At the DFT (PBEsol) level, CoCuP₂Y (space group I4̄m2) shows a mass per unit volume of 6.537 g/cc, a nearest-neighbor distance averaged over all atoms of 2.400 Å, an a of 3.813 Å, a cell parameter along the c axis of 9.550 Å and an average nearest-neighbor distance at the 16-coordinate Y site of 2.996 Å. According to DFT (r2SCAN), Hf2ScN (space group P63/mmc) has a mass per unit volume of 9.773 g/cc, a nearest-neighbor distance averaged over all atoms of 2.502 Å, an a of 3.228 Å, a cell parameter along the c axis of 15.66 Å and an average nearest-neighbor distance at the 12-coordinate Sc site of 3.228 Å. At the DFT (PBEsol) level, F₆FeMn (space group R3̄) (remark: not the ground state) shows a mass per unit volume of 3.408 g/cc, a nearest-neighbor distance averaged over all atoms of 1.881 Å, an a of 5.365 Å, a cell parameter along the c axis of 13.18 Å and an average nearest-neighbor distance at the 6-coordinate Fe site of 1.934 Å. At the DFT (PBEsol) level, Co₇V₅ (space group C2/m) shows a mass per unit volume of 8.400 g/cc, a nearest-neighbor distance averaged over all atoms of 2.428 Å, an a of 7.914 Å, a unit-cell parameter b of 3.492 Å, a cell parameter along the c axis of 10.01 Å and an angle β between the conventional lattice vectors a and c of 107.4 °. At the DFT (r2SCAN) level, PbPtN (space group P42/mmc) shows a mass per unit volume of 11.91 g/cc, a nearest-neighbor distance averaged over all atoms of 2.181 Å and an a of 3.757 Å. According to DFT (r2SCAN), HfS₈Si₃ (space group C2/m) has a mass per unit volume of 3.938 g/cc, a nearest-neighbor distance averaged over all atoms of 2.286 Å, an a of 11.65 Å, a unit-cell parameter b of 6.893 Å, a cell parameter along the c axis of 5.453 Å and an angle β between the conventional lattice vectors a and c of 90.22 °. At the DFT (r2SCAN) level, Cr₅Ir (space group P4/mmm) (remark: doubtful) shows a mass per unit volume of 9.460 g/cc, a nearest-neighbor distance averaged over all atoms of 2.558 Å, an a of 2.961 Å, a cell parameter along the c axis of 9.054 Å and an average nearest-neighbor distance at the 12-coordinate Cr site of 2.696 Å. According to DFT (r2SCAN), YReFe4 (space group F-43m) has a mass per unit volume of 9.537 g/cc, a nearest-neighbor distance averaged over all atoms of 2.619 Å, an a of 7.028 Å and an average nearest-neighbor distance at the 6-coordinate Fe site of 2.485 Å.